DFT results

When CsAlSi3As4 (P2) is calculated with the study of doping limits (r²SCAN, against HSE06's band edges), the EF − EV at the p-type doping limit is 1.04 eV, the n-type doping limit below the conduction band minimum is 0.33 eV and the minimum of the electron and hole doping limits is 0.33 eV.
We ran the study of doping limits (r²SCAN, against HSE06's band edges) on monoclinic indium gallium oxide (In₇Ga₅O₁₈) (Cm, #8) and found that its EF − EV at the p-type doping limit is 1.29 eV and its n-type doping limit below the conduction band minimum is -1.72 eV.
We ran the study of doping limits (r²SCAN, against HSE06's band edges) on triclinic Ge1 Na1 S2 (P1̄, #2) and found that its EF − EV at the p-type doping limit is 0.86 eV.
When tetragonal sodium indium gallium telluride (Na₂InGaTe₄) (I4̄2m, #121) is calculated with the study of doping limits (r²SCAN+rVV10, against HSE06's band edges), the EF − EV at the p-type doping limit is -0.16 eV and the n-type doping limit below the conduction band minimum is 0.02 eV.
When tetragonal ordered Mg₀.₅Zn₀.₅P₂ (P4₁, #76) is calculated with the study of doping limits (r²SCAN, against HSE06's band edges), the EF − EV at the p-type doping limit is 0.04 eV, the n-type doping limit below the conduction band minimum is -0.13 eV and the larger of the doping-limit offsets EC − E_lim(n) and E_lim(p) − EV is 0.04 eV.
We ran the study of doping limits (r²SCAN+rVV10, against HSE06's band edges) on monoclinic potassium magnesium hafnium telluride (K₂MgHfTe₄) (P2/m, #10) and found that its EF − EV at the p-type doping limit is 0.36 eV and its n-type doping limit below the conduction band minimum is -0.16 eV.
We ran the study of doping limits (r²SCAN, against HSE06's band edges) on rhombohedral sodium niobium oxide (R3c, #161) and found that its EF − EV at the p-type doping limit is 1.67 eV and its n-type doping limit below the conduction band minimum is 0.01 eV.
We ran the study of doping limits (r²SCAN, against HSE06's band edges) on orthorhombic barium lead titanium oxide (BaPb₂Ti₂O₇) (Imm2, #44) and found that its EF − EV at the p-type doping limit is 1.05 eV and its n-type doping limit below the conduction band minimum is 1.02 eV.
We ran the study of doping limits (r²SCAN+rVV10, against HSE06's band edges) on tetragonal strontium copper oxide (SrCu₂O₂) (I4₁/amd, #141) and found that its EF − EV at the p-type doping limit is 0.02 eV and its n-type doping limit below the conduction band minimum is 1.56 eV.
We ran the study of doping limits (r²SCAN+rVV10, against HSE06's band edges) on tetragonal Se2 Si13 (P4̄m2, #115) and found that its EF − EV at the p-type doping limit is -1.01 eV and its n-type doping limit below the conduction band minimum is -0.62 eV.
When cubic thorium nickel antimonide (Th₃Ni₃Sb₄) (I4̄3d, #220) is calculated with the study of doping limits (r²SCAN, against HSE06's band edges), the EF − EV at the p-type doping limit is -0.70 eV and the n-type doping limit below the conduction band minimum is -0.73 eV.
We ran the study of doping limits (r²SCAN, against HSE06's band edges) on monoclinic indium antimonate (P2₁/c, #14) and found that its EF − EV at the p-type doping limit is 1.73 eV and its n-type doping limit below the conduction band minimum is -1.30 eV.
We ran the study of doping limits (r²SCAN, against HSE06's band edges) on orthorhombic thallium strontium oxide (Tl₂Sr₄O₇) (Cmcm, #63) and found that its EF − EV at the p-type doping limit is 2.03 eV, its n-type doping limit below the conduction band minimum is 0.27 eV and its minimum of the electron and hole doping limits is 0.27 eV.
When Cs2NdScS4 (P2/c) is calculated with the study of doping limits (r²SCAN+rVV10, against HSE06's band edges), the EF − EV at the p-type doping limit is 0.15 eV, the n-type doping limit below the conduction band minimum is -0.60 eV and the larger of the doping-limit offsets EC − E_lim(n) and E_lim(p) − EV is 0.15 eV.
We ran the study of doping limits (r²SCAN+rVV10, against HSE06's band edges) on tetragonal Ge2 O6 Sn1 (P4₂/mnm, #136) and found that its EF − EV at the p-type doping limit is 0.54 eV and its n-type doping limit below the conduction band minimum is -1.55 eV.
When tetragonal titanium ruthenium tin germanide (Ti₂Ru₄SnGe) (I4₁/amd, #141) is calculated with the study of doping limits (r²SCAN, against HSE06's band edges), the EF − EV at the p-type doping limit is -1.82 eV and the n-type doping limit below the conduction band minimum is 0.31 eV.
When rhombohedral calcium lead tin telluride (Ca₂PbSnTe₄) (R3̄m, #166) is calculated with the study of doping limits (r²SCAN+rVV10, against HSE06's band edges), the EF − EV at the p-type doping limit is -0.48 eV and the n-type doping limit below the conduction band minimum is 1.11 eV.
When KCaSb (P4/nmm) is calculated with the study of doping limits (r²SCAN+rVV10, against HSE06's band edges), the EF − EV at the p-type doping limit is 0.69 eV and the n-type doping limit below the conduction band minimum is -0.25 eV.
We ran the study of doping limits (r²SCAN, against HSE06's band edges) on Ca3B2P4 (C2/c) and found that its EF − EV at the p-type doping limit is -0.43 eV and its n-type doping limit below the conduction band minimum is 0.40 eV.
We ran the study of doping limits (r²SCAN+rVV10, against HSE06's band edges) on monoclinic S1 Se2 (C2, #5) and found that its EF − EV at the p-type doping limit is -0.48 eV.
We ran the study of doping limits (r²SCAN, against HSE06's band edges) on trigonal Ac4 O5 Te1 (P3̄m1, #164) and found that its EF − EV at the p-type doping limit is -0.31 eV and its n-type doping limit below the conduction band minimum is -0.54 eV.
We ran the study of doping limits (r²SCAN+rVV10, against HSE06's band edges) on rhombohedral ordered InTe₀.₅S₀.₅ (R3m, #160) and found that its EF − EV at the p-type doping limit is -0.30 eV.
We ran the study of doping limits (r²SCAN, against HSE06's band edges) on orthorhombic ordered Sn₀.₇₅Ge₀.₂₅O₂ (Cmmm, #65) and found that its EF − EV at the p-type doping limit is 0.83 eV and its n-type doping limit below the conduction band minimum is -2.12 eV.
When rock salt cadmium sulphide (Fm3̄m, #225) is calculated with the study of doping limits (r²SCAN+rVV10, against HSE06's band edges), the EF − EV at the p-type doping limit is 0.02 eV and the n-type doping limit below the conduction band minimum is -0.90 eV.